Within r²SCAN-D4//ωB97X-D3(BJ), electron-impact ion-pair formation from gas-phase SeOBr2 giving SeOBr⁺ and Br⁻ (remark: not checked against measurements) is found to have a thermochemical reaction threshold ΔE(0 K) of 7.83 eV.
the gas-phase dissociative electron attachment e⁻ + Ir(OAc)3 → Ir(OAc)2 + OAc⁻ was studied in ωB97M-V//ωB97X-D3(BJ) (remark: not checked against measurements), where its thermochemical reaction threshold ΔE(0 K) equals 0.22 eV.